rMS-RPBEl predicts that Ga substituting for Au in CaAu2In [Fm-3m] (1 in 16) (remark: doubtful: it includes the strain energy of another functional's geometry) has a substitution energy of 0.63 eV.

mBEEF predicts that a bismuth-for-indium substitution in AgInTe2 (silver indium telluride) [I-42d, no. 122] (substitution level 1/10) (remark: doubtful: it includes the strain energy of another functional's geometry) has a substitution energy of 1.16 eV.

PET-MAD-S 1.6 (machine-learned potential) predicts that a boron-for-carbon substitution (site 3 of 5) in Si6C5Ge [Pm, no. 6] (substitution level 1/10) has a substitution energy of 0.81 eV.

BEEF-vdW predicts that a germanium-for-gold substitution in L10 AuCu (substitution level 1/16) (remark: doubtful: it includes the strain energy of another functional's geometry) has a substitution energy of 0.24 eV.

PBEsol gives an antimony-for-tin substitution (site 1 of 2) in Ba2AuSn3 [Fmmm, no. 69] (substitution level 1/12) a substitution energy of -0.14 eV.

TM gives a cesium-for-rubidium substitution (next to 1 S and 5 Se) in Rb2Sb2SSe3 [P1, no. 1] (substitution level 1/8) (remark: doubtful: it includes the strain energy of another functional's geometry) a substitution energy of 0.02 eV.

PBEsol gives a cadmium-for-aluminum substitution (site 1 of 2) in GaAl3As4 [I-42m, no. 121] (substitution level 1/12) a substitution energy of 1.43 eV.

PBEsol predicts that a silver-for-titanium substitution in TiMoMn4 [F-43m, no. 216] (substitution level 1/4) has a substitution energy of 1.79 eV.